Simulation summary

Formula; Space group; System; Functional; Remark; Result
Pd₂Si (dipalladium silicide); P6̄2m, No. 189; Fe2P-type structure, in shear on (11-20) along [0001], other stresses relaxed; r2SCAN meta-GGA; -; "strain energy at 1.4% shear strain 0.9 meV/atom; strain energy at 3.5% shear strain 5.6 meV/atom; strain energy at 7% shear strain 22.0 meV/atom; strain energy at 8.8% shear strain 33.7 meV/atom; strain energy at 10.5% shear strain 47.4 meV/atom; strain energy at 12.2% shear strain 62.9 meV/atom"
TiTaN₂; I4₁/amd, No. 141; hydrogen trapped by the nitrogen vacancy, H next to 3 Ti and 3 Ta; PBEsol on rescaled r2SCAN geometries; "not checked against measurements; the real crystal is probably full of vacancies, unlike this ideal one"; "Eb of interstitial H to the vacancy (no ZPE, Eb > 0 for attraction) 2.79 eV; vacancy trap binding energy for the hydrogen interstitial (attraction positive, r2SCAN ZPVE included) 2.89 eV"
amorphous In-Ga-Zn oxide (In:Ga:Zn = 2:1:3); -; O atom (bonded to 1 In, 1 Ga and 2 Zn at 1.87 to 2.24 Å), defect-free, quenched sample 3; LAK on r2SCAN geometries; "such values missed their lab check; a learned potential made the glass"; ¹⁷O C_Q -2.75 MHz
4H-SiC; P63mc; Al on Si's site next to interstitial C, 4H polytype, charge +3, Cs symmetry, local vibrational mode: the 3rd highest of 7 found about its light atoms; r2SCAN meta-GGA; "further local modes may be missing; may lie within the host's longitudinal optical band"; harmonic vibrational frequency 978 cm⁻¹
non-crystalline In–Ga–Zn oxide with [In]:[Ga]:[Zn] = 1:3:2; -; "O atom (bonded to 1 Ga and 2 Zn; 3.50 Å from the defect) at an O vacancy holding one H (charge -1; as H on metal; the missing O was bonded to 2 Ga and 1 Zn; nearest metals Ga at 1.5 Å, Ga at 1.6 Å, Zn at 2.0 Å, Ga at 3.5 Å and Zn at 3.5 Å)"; r2SCAN meta-GGA; "not checked against measurements; a learned potential made the glass; metals trap two of the electrons, and in HSE06 such forms are almost never as stable as charge +1; without the cell's charged background, about 0.2 eV higher per unit of positive charge; with the core hole its sign may differ"; "initial-state O 1s core-level shift (CLS) from the mean O binding energy in the defect-free film -0.45 eV; initial-state O 1s core-level shift (CLS) from the same atom's binding energy in the pristine structure -0.07 eV"
MoP; P-6m2; V migration by the vacancy mechanism, on Mo's site, paired with a vacancy of Mo; optB86b-vdW on r2SCAN geometries; "not checked against measurements; activation energies built on it missed their lab check"; "in-plane migration barrier, (001) plane 3.95 eV; upper bound on the migration barrier for three-dimensional diffusion 5.40 eV; maximum saddle-point energy of the dopant-moving jumps, with the lowest dopant–vacancy pair as zero 3.16 eV"
aqueous cleavage of the Si-P bond of SiF3-PH2 (a cluster model of phosphorus-doped silicon) by F⁻; -; 3 further explicit waters, etchant at 1 mol/L, associative path; LC-ωPBE-D3(BJ)/SMD//B3LYP-D4; this method missed its lab check; "Gibbs free energy of the reactant complex relative to the separated reactants at 25 °C 38.1 kJ mol⁻¹; G_rel of the 1st intermediate (adduct, T = 25 °C, referenced to separated reactants) -20.8 kJ mol⁻¹; ΔG of TS2 vs. separated reactants (Si–O formation, 25 °C) 0.1 kJ mol⁻¹; relative Gibbs energy of the adduct INT2 (25 °C, separated reactants as zero) -8.3 kJ mol⁻¹; Gibbs free energy of the third transition state (Si–P cleavage with 3 H transfers) relative to the separated reactants at 25 °C 31.3 kJ mol⁻¹; ΔG of the product complex vs. separated reactants (25 °C) -98.1 kJ mol⁻¹"
Nb₄N₃; I4/mmm, No. 139; Nb-site Si, the lowest of the inequivalent sites; optB86b-vdW on r2SCAN geometries; not checked against measurements; solution energy of Si relative to bulk Si and bulk Nb 2.98 eV
corundum (aluminium oxide); -; complex of Al-site La and Al-site Ga, charge -1, spin 1/2, about C1 symmetry, nucleus: Al with 6 O at 1.84 to 1.98 Å, 3.67 Å from the atom with the most spin; DD-PBE0 on HSE06 geometries; this charge is never the stable one; local spin population from Voronoi analysis 0.002 electrons
prereaction complex for the insertion MoCl₅(g) + GeH₂(g) → Mo(GeH₂Cl)Cl₄(g); -; doublet; ωB97X-D3(BJ); -; "d(Mo–Cl) for the bond broken by the reaction 2.54 Å; MBO(Mo–Cl) for the bond broken during the reaction 0.58; separation of the molybdenum and germanium atoms between which the reaction forms a bond 3.18 Å; MBO of the Mo–Ge bond that forms in the reaction 0.25; separation of the germanium and chlorine atoms between which the reaction forms a bond 2.31 Å; MBO of the Ge–Cl bond that forms in the reaction 0.65"
Si diffusion along the symmetrical [11̄0] tilt boundary (Σ = 3, (111) boundary plane) in face-centred cubic Cu; -; -; r2SCAN meta-GGA; this method missed its lab check; "Q along [11̄0] (formation + migration) 1.79 eV; Q along [112̄] (formation + migration) 1.79 eV; activation energy difference relative to bulk diffusion, along the easiest direction -0.02 eV; activation energy in the easiest direction minus the bulk value, plus the segregation energy -0.05 eV"
initially bare monoclinic WO₃ (001) surface after exchanging 2.8 O nm⁻² for 2 Br apiece; -; reaction O(surface) + Br2(g) → 2 Br(surface) + 1/2 O2(g), 1.08 nm² cell; HSE06//r2SCAN+rVV10; not checked against measurements; mean energy of reaction for building up this coverage from zero 1.35 eV
one In adatom on free-standing monolayer 1H-MoS₂ with two S vacancies, one per face at the closest possible separation, under 4% biaxial tensile strain; -; -; rev-vdW-DF2 on r2SCAN+rVV10 geometries; "the same calculation in r2SCAN+rVV10 missed its lab check; the saddle is unconfirmed"; "saddle-point energy for permeation relative to the free atom -0.66 eV; transition-state energy of through-layer migration, adatom on the pristine layer as reference 1.21 eV"
inverse spinel dizinc stannate; P4₁22, No. 91; As interstitial; HSE06 hybrid DFT; "a lower state may be missing; this method missed its lab check"; minimum stable charge state 0.00 e
a single Ti adatom on Pt(111); -; unreacted with the surface; GGA-PBEsol; the same calculation in r2SCAN+rVV10 missed its lab check; E_bind vs. free atom (> 0 if bound) 7.36 eV
hydroxylated m-ZrO₂(1̄11) slab with 4.5 bridge-bonded OH per nm² of surface; -; "O atom (bonded to C, and to Zr of the surface; accepting an H bond from O) of intact adsorbed CF3COOH, coverage 0.75 per nm²"; r2SCAN on r2SCAN+rVV10 geometries; "at best metastable, as a reacted form is lower; a bond of the surface opens"; "Bader atomic charge q(O) in the electronic ground state -1.25 e; Bader charge of O with the core hole (hole charge included) -0.72 e; Bader electrons gained by the adsorbate upon core-hole creation (overestimates the charge transfer) 0.33"
a-HfO₂ with OH at 6.7 per nm², then chlorine-substituted (Cl for OH, 0.8 per nm²); -; recoil ejection of HfCl from the surface, kick along the outward normal to the group HfCl as a whole, which has 6 Hf-O bonds to the surface and whose Hf lies 2.19 Å below the highest atom, 1.19 nm² cell at 0 K, one trajectory after a recoil of 14.72 eV, the departing fragment being the kicked atoms with any ligands that hung on them, less any that have broken away; r2SCAN molecular dynamics; "may be off, as the trajectory didn't conserve energy well; a learned potential made the glass"; "rise of the departing fragment at 148.58 fs 3.51 Å; rise of the departing fragment at 185.18 fs 4.00 Å; rise of the departing fragment at 217.18 fs 4.50 Å; rise of the departing fragment at 251.39 fs 5.01 Å; rise of the departing fragment at 287.3 fs 5.52 Å"
Sc in place of one Ti atom 0.4 Å below the Si/Ti-terminated TiSi(210) surface; -; axes b < c < a; r2SCAN+rVV10 on rescaled rev-vdW-DF2 geometries; the same calculation in rev-vdW-DF2 missed its lab check on pure metals; "substitution energy of Sc for Ti relative to bulk Sc and bulk Ti -0.28 eV; solute segregation energy (zero at the corresponding site 5.1 Å deep, negative where this site is more stable) -0.54 eV"
an O vacancy near the interface of amorphous ZrO2 on amorphous SiO2; -; 1.4 Å into the amorphous SiO2 from interface 2, at a site bonded to 2 Si + 1 Zr, Fermi level at the VBM of amorphous ZrO2, against O2 molecules; HISS; "one site in one model; not converged with the cell's size; not checked against measurements"; formation energy for a defect charge of -1 11.82 eV
amorphous In-Ga mixed oxide with a molar In-to-Ga ratio of 2:1; -; "In atom (bonded to 6 O; to 5 O without the defect; 2.55 Å from the defect) at interstitial H (charge -1; as a hydroxyl; nearest metals In at 2.4 Å, In at 2.5 Å, In at 2.5 Å, In at 2.6 Å and Ga at 3.0 Å)"; HSE06 on r2SCAN geometries; "such values missed their lab check, which had only other elements; a learned potential made the glass; metals trap two of the electrons, and in HSE06 such forms are almost never as stable as charge +1; includes a lasting rearrangement of the glass"; ¹¹⁵In quadrupolar coupling constant C_Q 117 MHz
pristine Pd(111); -; ordered monolayer of the carboxylic acid C9H18O2 (R-COOH → RCOO* + ½ H2, R = octyl); rev-vdW-DF2; "this kind of calculation missed its lab check; r2SCAN+rVV10's magnetism here may be an artefact"; grafting density σ with minimum energy per molecule (σ = 3.81, 4.36 or 5.09) 3.81 molecules/nm²
non-crystalline In–Ga–Zn oxide with [In]:[Ga]:[Zn] = 1:1:4; -; "O atom (bonded to 2 In and 2 Zn; 3.69 Å from the defect) at interstitial H (charge +1; as a hydroxyl; nearest metals Zn at 2.4 Å, Ga at 2.4 Å, Zn at 2.6 Å, In at 2.7 Å and Ga at 3.3 Å)"; r2SCAN meta-GGA; "not checked against measurements; a learned potential made the glass; includes a lasting rearrangement of the glass; without the cell's charged background, about 0.2 eV higher per unit of positive charge; with the core hole its sign may differ"; "initial-state O 1s core-level shift (CLS) from the mean O binding energy in the defect-free film 0.55 eV; initial-state O 1s core-level shift (CLS) from the same atom's binding energy in the pristine structure 0.11 eV"
Ta2C; P-3m1; Os migration by the interstitial mechanism; r2SCAN meta-GGA; -; "Q_Bader(Os), lowest-energy state -2.04 e; m_Os, lowest-energy state 0 μB; ground-state relaxation volume 23.6 Å³; minimum Os-Ta distance in the ground state 2.42 Å; minimum Os-C distance in the ground state 2.52 Å"
GeF₃-NHGe(OH)₃ + H2O reaction (aq, Ge–N cleavage, cluster model of oxidized Ge nitride surface); -; 3 further explicit waters, in pure water, associative path; r2SCAN-D4/SMD//B3LYP-D4; "this method missed its lab check; no saddle was found, so a constrained structure stands in for it"; Gibbs free energy of the first transition state (Ge-O bond formation) relative to the separated reactants at 25 °C 10.1 kJ mol⁻¹
substitutional carbon (C_O) with additional hydrogen near the a-HfO₂/a-In₃GaZn₂O₈ heterointerface; -; 2.5 Å into the amorphous In3GaZn2O8 from interface 1; r2SCAN meta-GGA; "one site in one model; includes a wider rearrangement of the stack; its depth differs with its charge; not checked against measurements"; E_bind of H (isolated-atom reference, positive = stable against loss of the atom), same charge +2 with and without the atom 2.05 eV
reactant complex (RC) of the protolysis WO₂(CH₃O)Cl(g) + CH₃OH(g) → WO₂(CH₃O)₂(g) + HCl(g); -; singlet; r2SCAN-D4//ωB97X-D3(BJ); not checked against measurements; H − H(separated reactants) at 298 K -56.4 kJ mol⁻¹
CH2CH(CH2)NH2 adsorbed on Al-terminated NiAl(100); -; -; RPBE//rev-vdW-DF2; the same calculation in rev-vdW-DF2 missed its lab check; formation energy (gas-phase references: CH₄, NH₃, H₂) 1.89 eV
otherwise bare Ge(001)-(2×1); -; "reaction SiH2* → SiH* + H* (decomposition of an adsorbed fragment; the group's H moves to a surface Ge atom that is bonded to its site) bridging neighbouring atoms of two dimers in one row (Ge and Sn), 2.56 nm² cell"; RPBE//r2SCAN+rVV10; "r2SCAN+rVV10 missed its lab check on barriers; the surface rearranged as it relaxed"; activation barrier, largest rise from a minimum to a saddle 0.87 eV
wet-etch step in which H₂SO₄ in water breaks the Zr-O bond of the ZrO₂ cluster model Zr(OH)₃-OZr(OH)₃; -; 3 further explicit waters, etchant at 1 mol/L, its parts already together, a path on which the metal first binds the new group; PBE0-D3(BJ)/SMD//B3LYP-D4; "this method missed its lab check; in ωB97M-V/SMD it lies below a neighboring minimum, so is no barrier from that side; includes the metal's uptake of water; the metal may hold too few waters; forms with a further bridge, which can be much lower, were left out"; Gibbs energy ΔG of transition state 3 (hydrogen transfer step) with respect to infinitely separated reactants at 25 °C -102.3 kJ mol⁻¹
Pca2₁ HfO₂ with 6.25% La on cation sites and compensating vacancies on 1.56% of O sites, dopants filling adjacent cation planes perpendicular to the b axis in turn; -; stress-free, Hf30La2O63 cell, uniform polarization reversal with oxygen crossing the cation planes, through Pbcm; HSE06 on r2SCAN+rVV10 geometries; not checked against measurements; transition-state energy for polarization switching, relative to the initial polar state 191.0 meV per formula unit
cleavage of Hf-O in Hf(OH)₃-OZr(OH)₃ (cluster model for doped/mixed HfO₂) by HF, in water; -; 3 further explicit waters, etchant at 1 mol/L, a path on which the metal first binds the new group; ωB97M-V/SMD//B3LYP-D4; "this method missed its lab check; includes the metal's uptake of water; the metal may hold too few waters; forms with a further bridge, which can be much lower, were left out"; "Gibbs free energy of TS2 (Hf–O bond cleavage) relative to the separated reactants at 25 °C -87.1 kJ mol⁻¹; ΔG of the product complex vs. separated reactants (25 °C) -104.0 kJ mol⁻¹"
amorphous In-Ga mixed oxide with a molar In-to-Ga ratio of 1:2; -; O atom (bonded to 2 In and 1 Ga at 1.83 to 2.14 Å), defect-free, quenched sample 4; LAK on r2SCAN geometries; "such values missed their lab check; a learned potential made the glass"; ¹⁷O C_Q 6.15 MHz